| crystal | case | theory | remark | result |
|---|---|---|---|---|
| Ru(0001) + 1/4 ML O (hcp hollows, 2×2) | band of the rock of CH3 bonded to N (mixed with the antisymmetric N-C stretch of CH3 bonded to N; the 3rd highest in wavenumber of 3 such; 2 modes per cell) at the reacting site after the step SiMe3(NMe2) → SiMe3* + NMe2*, simulation cell of 1.0 nm² | rev-vdW-DF2 | such values missed their lab check in r2SCAN+rVV10; the product may have lower forms | harmonic wavenumber (intensity-weighted mean) 1021 cm-1 |
| Si(100)-(2×1), with one H on each dimer atom | band of the umbrella of CH3 bonded to C (one mode per cell) at the reacting site after the step Si-H* + Ru(EtCp)(dmpd) → Si-Ru(EtCp)* + Hdmpd (dmpd = 2,4-dimethylpentadienyl), 1.2 nm² cell | rev-vdW-DF2 | the product may have lower forms | harmonic wavenumber 1356 cm-1 |
| (0001) face of beta-Si3N4 carrying 6.0 NH2 sites and 6.0 NH sites per nm² | band of the bend of NH bonded to two Si (the lower in wavenumber of 2 such; one mode per cell) at the reacting site after the step N-H* + N-Hf(NH2)3* → (N)2Hf(NH2)2* + NH3 (earlier: HfCl4 binds at N-H and loses Cl as HCl, then NH3 replaces the grafted group's Cl with NH2, releasing HCl (three times)), simulation cell of 1.5 nm² | r²SCAN+rVV10 | such values missed their lab check in r2SCAN+rVV10; the product may have lower forms; less sure, as it couples to atoms that were held | harmonic wavenumber 703 cm-1 |
| hexagonal lanthanum oxide | vacancy–Al complex (V_O–Al_La), charge +1, at a 6-fold site of O, C1 but nearly Cs symmetry, local vibrational mode: the 2nd highest of 4, mainly a stretch of O-Al | PBEsol at r²SCAN's lattice | its lab check passed, but had no case like this | harmonic wavenumber 638 cm-1 |